Simulation summary

An iron atom occupying a hafnium lattice site in ordered Hf₀.₅Zr₀.₅O₂ (Pc) (polar orthorhombic phase, Hf and Zr in alternate (001) planes, charge +1, spin 5/2, about C1 symmetry, nucleus: Hf with 7 O at 2.02 to 2.29 Å, 4.07 Å from the atom with the most spin) was studied in HSE (remark: hardly checked against measurements for such a metal; a lower, rearranged state exists; the isotropic part lacks core polarization), where its smallest-magnitude principal value of the ¹⁷⁷Hf hyperfine tensor equals -2.63 MHz, its principal component of A(¹⁷⁷Hf) with the second-largest magnitude equals -2.80 MHz and its ¹⁷⁷Hf HFC principal value A_ii (greatest in magnitude) equals -2.83 MHz. A pair made of a missing oxygen atom and a scandium atom occupying a hafnium lattice site in monoclinic HfO₂ (charge 0, spin 1/2, on the O site with 3 Hf at a mean 2.08 Å, about C1 symmetry, nucleus: Hf with 6 O at 2.03 to 2.22 Å, with the most spin) was studied in HSE (remark: hardly checked against measurements for such a metal; the orbital term is left out, and may be large; the isotropic part lacks core polarization), where its smallest-magnitude principal value of the ¹⁷⁷Hf hyperfine tensor equals 159 MHz, its principal component of A(¹⁷⁷Hf) with the second-largest magnitude equals 164 MHz and its ¹⁷⁷Hf HFC principal value A_ii (greatest in magnitude) equals 202 MHz. Hf on Al's site next to O on N's site in wurtzite AlN (P63mc) (charge +1, spin 1/2, about C1 symmetry, nucleus: Hf with 3 N at 1.99 to 2.10 Å and 1 O at 2.13 Å, part of the defect and with the most spin) was studied in HSE (remark: hardly checked against measurements for such a metal; the orbital term is left out, and may be large; the isotropic part lacks core polarization), where its smallest-magnitude principal value of the ¹⁷⁷Hf hyperfine tensor equals 154 MHz, its principal component of A(¹⁷⁷Hf) with the second-largest magnitude equals 164 MHz and its ¹⁷⁷Hf HFC principal value A_ii (greatest in magnitude) equals 239 MHz.